1. ordered ZnSnAs1.5P0.5 [P1]: r²SCAN+rVV10 crystallographic density D_x 5.33 g/cc, signed distance to the hull of all other phases (positive above) 1 meV per atom, cohesion energy 3.13 eV per atom
2. NpPd2Sb [Cm]: r²SCAN+rVV10 E_f -0.72 eV per atom